Computed values

Within r²SCAN with independent particles and HSE06's gap, at long wavelengths, HgGe2Si2O7 [P-1] (gap: HSE06, wavelength: 589, thickness: 500) is found to have a n(0) (IPA) of 1.75 and a long-wavelength birefringence in the independent-particle approximation of 0.276. the copper beryllium nitride CuBe4N3 [R-3m] (gap: HSE06, wavelength: 589, thickness: 500) was studied in r²SCAN+rVV10 with independent particles and HSE06's gap, at long wavelengths, where its n(0) (IPA) equals 2.53 and its long-wavelength birefringence in the independent-particle approximation equals 0.109. Within r²SCAN with independent particles and HSE06's gap, at long wavelengths, (As2)(S6)2(As4O6)2 [R-3m] (gap: HSE06, wavelength: 589, thickness: 500) is found to have a n(0) (IPA) of 2.10 and a long-wavelength birefringence in the independent-particle approximation of 0.033. Within r²SCAN+rVV10 with independent particles and HSE06's gap, at long wavelengths, Ba(IO3)2 (barium iodate) [C2/c] (gap: HSE06, wavelength: 589, thickness: 500) is found to have a n(0) (IPA) of 1.90 and a long-wavelength birefringence in the independent-particle approximation of 0.128. Within r²SCAN with independent particles and HSE06's gap, at long wavelengths, LiTiOF3 [Pc] (gap: HSE06, wavelength: 546, thickness: 500) is found to have a n(0) (IPA) of 1.77 and a long-wavelength birefringence in the independent-particle approximation of 0.204. Within r²SCAN with independent particles and G0W0's gap, at long wavelengths, DyZrNS2 [C2/m] (gap: G0W0, wavelength: 589, thickness: 500) is found to have a n(0) (IPA) of 2.57 and a long-wavelength birefringence in the independent-particle approximation of 0.074. Within r²SCAN with independent particles and HSE06's gap, at long wavelengths, LuSb3O6 [R-3] (gap: HSE06, wavelength: 589, thickness: 500) is found to have a n(0) (IPA) of 2.18 and a long-wavelength birefringence in the independent-particle approximation of 0.069. Within r²SCAN with independent particles and HSE06's gap, at long wavelengths, Ga2GeTe [I-42d] (gap: HSE06, wavelength: 1550, thickness: 500) is found to have a n(0) (IPA) of 3.53 and a long-wavelength birefringence in the independent-particle approximation of 0.022. Within r²SCAN+U with independent particles and r²SCAN+U's gap, at long wavelengths, the silver cobalt iron oxide Ag2CoFeO4 [R-3m] (gap: own, wavelength: 193, thickness: 500) is found to have a n(0) (IPA) of 2.81 and a long-wavelength birefringence in the independent-particle approximation of 0.159. LiZnGeTaN4 [I-4] (gap: HSE06, wavelength: 589, thickness: 500) was studied in r²SCAN with independent particles and HSE06's gap, at long wavelengths, where its n(0) (IPA) equals 2.33 and its long-wavelength birefringence in the independent-particle approximation equals 0.118. Within r²SCAN with independent particles and r²SCANh's gap, at long wavelengths, the scandium niobium oxide ScNb3O6 [P6_322] (gap: own, wavelength: 1550, thickness: 500) is found to have a n(0) (IPA) of 2.92 and a long-wavelength birefringence in the independent-particle approximation of 0.855. Rb3Ba2WReSiO12 [P-1] (gap: HSE06, wavelength: 589, thickness: 500) was studied in r²SCAN with independent particles and HSE06's gap, at long wavelengths, where its n(0) (IPA) equals 1.69 and its long-wavelength birefringence in the independent-particle approximation equals 0.016.